Simulation summary

r²SCAN+rVV10 predicts that a surface Hf atom (bonded to 5 O and N, and to F of the adsorbate; 1.3 Å below the adsorbate-free surface's top heavy atom) beside reacted NF3 (split into F2N (on N) and F (on Hf)) on aminated m-HfO2(001) surface with bridging NH2 and bridging OH coverages of 3.8 and 3.8 nm⁻², respectively (coverage 0.95 per nm²) (remark: the surface is metastable, as it has a lower form; other products may be lower) has a Hf-O bond length (min) of 2.00 Å, a largest bond length d(Hf–O) of 2.20 Å, a Hf-N bond distance of 2.54 Å and a Hf–F bond length to the adsorbate of 2.10 Å.